Simulation summary

One He atom in vitreous TiSi₂O₆ (at one cell's bottleneck, in a ring of 3 Ti, 3 Si and 6 O atoms, centred 2.24 Å from the nearest atom of the undisturbed glass, closest contact He to O 2.38 Å) was studied in r2SCAN+rVV10 (remark: not checked against measurements; a learned potential made the glass), where its percolation barrier for permeation through the glass, measured from the free gas equals 0.27 eV, its Ea for diffusion (highest transition state on the easiest route through the glass vs. the most stable site) equals 0.31 eV and its ZPVE contribution to the permeation energy barrier equals 0.05 eV.